compound  symmetry  case  functional  remark  surface energy [J/m2]
ScTe  P4/nmm  (110) surface, 5.6 Å film  BEEF-vdW  doubtful: it includes the strain energy of another functional's geometry  0.3
intermetallic Y₄Au₅In  P4/mmm  (110) surface plane, d_slab = 5.0 Å  HSE06  doubtful: it includes the strain energy of another functional's geometry  0.9
Y₃Sb₂S  P3̄m1  (101̄0) surface plane, d_slab = 14.4 Å  HSE12s  doubtful: it includes the strain energy of another functional's geometry  1.4
Sc3RhGa3Si2  P-62m  (10-10) surface, 17.0 Å film  PET-OMat-S (machine-learned potential)  -  1.3